DFT results

r²SCAN+rVV10 run on B2 Hf2 In1 [P63/mmc] finished: volumetric mass density = 11.21 g cm⁻³, energy relative to competing phases = -32 meV atom⁻¹, cohesive energy E_c = 6.53 eV atom⁻¹, electronic density of states at the Fermi level N(E_F) = 0.24 per eV per atom